DFT results

cubic NiMn₂Se₄ (Fd3̄m) | r2SCAN | absorption cross section per particle volume (C_abs/V) for a small sphere immersed in water, 400 to 700 nm 18 μm²/μm³ | absorption cross section per particle volume (C_abs/V) for a small sphere immersed in water, 700 to 1350 nm 12 μm²/μm³